Computed values

formula, symmetry, functional, V/N [Å^3/atom]
InWN3, #11, DFT (PBEsol), 15.2